Simulation summary

[DFT-r2SCAN] Ta5Ge [#52]: magnetization M = 0.00 μB/atom
[DFT-r2SCAN] Ti3Cr3GaGe2 [#174]: magnetization M = 0.55 μB/atom
[rev-vdW-DF2] Bi4PoTe4Se [#12]: magnetization M = 0.00 μB/atom
[r²SCAN+rVV10] VSe5 [#5]: magnetization M = 0.00 μB/atom
[r²SCAN+rVV10] Ca4HfSi4O14·5H2O [P1]: magnetization M = 0.00 μB/atom
[DFT-r2SCAN] PtTi4N3 [#187]: magnetization M = 0.00 μB/atom
[DFT-r2SCAN] Y4B [Cmcm] (remark: the magnetic order is undecided): magnetization M = 0.48 μB/atom
[DFT-r2SCAN] ThB [#63]: magnetization M = 0.00 μB/atom
[DFT-r2SCAN] BaAuInO4 [P-1]: magnetization M = 0.00 μB/atom
[r²SCAN+rVV10] Ga4Al2Te3S3 [#8]: magnetization M = 0.00 μB/atom
[DFT-r2SCAN] Fe32AsSe8S23 [#8]: magnetization M = 0.00 μB/atom
[DFT-r2SCAN] Co6IrPd [#225]: magnetization M = 1.65 μB/atom
[r²SCAN+rVV10] ErZrSbO5 [#13] (remark: 4f moments left out): magnetization M = 0.00 μB/atom
[DFT-r2SCAN] Ba2La2NiAs4 [#14]: magnetization M = 0.00 μB/atom
[r²SCAN+U] TlWO3 [#88]: magnetization M = 0.17 μB/atom
[DFT-r2SCAN] Sc2Rh [#139]: magnetization M = 0.37 μB/atom